Computed values

At the r2SCAN level, LaInAs2O8 (I-4) shows a ΔE(VB1–VB2) of 0.00 eV.

According to r2SCAN+rVV10, BaCa4Te5 (C2/m) has a ΔE(VB1–VB2) of 0.00 eV.

At the r2SCAN+rVV10 level, Tl5AtCl4 (C2/m) shows a ΔE(VB1–VB2) of 0.36 eV.

According to r2SCAN+rVV10, AcLa2Cs3Se6 (C2/m) has a ΔE(VB1–VB2) of 0.00 eV.

According to r2SCAN+rVV10, Sc2Cs3Cl9 (R-3c) has a ΔE(VB1–VB2) of 0.04 eV.

At the r2SCAN+rVV10 level, HgBaBr6 (P2/m) shows a ΔE(VB1–VB2) of 0.04 eV.

At the r2SCAN level, LiMo2O9As (Pmmn) shows a ΔE(VB1–VB2) of 0.00 eV.

At the r2SCAN+rVV10 level, InK2Rb3Cl6 (C2/m) shows a ΔE(VB1–VB2) of 1.71 eV.

According to r2SCAN+rVV10, C6H8AuN3 (C2/m) has a ΔE(VB1–VB2) of 1.34 eV.

At the r2SCAN level, In4MgCaS8 (R3m) shows a ΔE(VB1–VB2) of 0.05 eV.

At the r2SCAN level, Rb3AgF4 (Pmn21) shows a ΔE(VB1–VB2) of 0.00 eV.

According to r2SCAN, Bi5Rh5Nb4 (I-4) has a ΔE(VB1–VB2) of 0.08 eV.

According to r2SCAN, SiO2 (Ima2) has a ΔE(VB1–VB2) of 0.00 eV.

At the r2SCAN level, Sm2As4O9 (P-1) shows a ΔE(VB1–VB2) of 0.09 eV.

At the r2SCAN level, VNbO5 (P4/nmm) shows a ΔE(VB1–VB2) of 0.00 eV.

At the r2SCAN+rVV10 level, NaCu2TaSe4 (P-42m) shows a ΔE(VB1–VB2) of 0.27 eV.

At the r2SCAN+rVV10 level, C10H5FO3 (P-1) shows a ΔE(VB1–VB2) of 0.08 eV.

At the r2SCAN+rVV10 level, BaAs3 (P21/c) shows a ΔE(VB1–VB2) of 0.00 eV.

According to r2SCAN, alamosite (PbSiO3) has a ΔE(VB1–VB2) of 0.00 eV.

At the r2SCAN+rVV10 level, AuHoBaTe3 (Cmcm) shows a ΔE(VB1–VB2) of 0.10 eV.

According to r2SCAN, GaCaF5 (C2/c) has a ΔE(VB1–VB2) of 0.00 eV.

According to r2SCAN, NbON (Fdd2) has a ΔE(VB1–VB2) of 0.09 eV.

At the r2SCAN+rVV10 level, C5H12N2O3 (P2/c) shows a ΔE(VB1–VB2) of 0.00 eV.

At the r2SCAN+rVV10 level, LaRbSiSe4 (P21) shows a ΔE(VB1–VB2) of 0.12 eV.